Computed values

4H-SiC covered by a-Si₀.₇P₀.₃O₂.₁₅ by r2SCAN with hybrid band edges (remark: a learned potential made the glass; this method failed a lab check: barrier for electrons) → electron barrier 3.394 eV
HfRh–3C-SiC (001) interface by r2SCAN with HSE06 band edges (remark: this method failed its lab check) → electron barrier 0.50 eV, hole barrier 1.72 eV
La₃In–F-terminated diamond (001) interface by r2SCAN with HSE06 band edges (remark: this method failed its lab check) → electron barrier 0.39 eV, hole barrier 4.91 eV
film of Tb (101̄1) on SrZrN₂ (101̄4) by r2SCAN+rVV10 with HSE06 band edges (remark: this method failed a lab check: a barrier's change between two metals on one substrate; 4f levels left out) → electron barrier -0.28 eV, hole barrier 1.43 eV